Computed values

Q: What does TASK give for NbCl4 (C2/m)?
A: The computed band gap is 1.50 eV.

Task: estimate the r²SCAN result for Pt3Pr2Si5 (Ibam).
Answer: volume 17.8 Å³ per atom

Q: What does r²SCAN give for Sn3Fe (Cmce)?
A: The density is 7.49 g/cm³, the energy above competing phases is 160 meV/atom, the cohesive energy is 3.45 eV/atom and the states at Fermi level is 0.41 per eV per atom.

Task: estimate the HSE result for Bi3GaS6 (Cmc21).
Answer: volume 24.9 Å³ per atom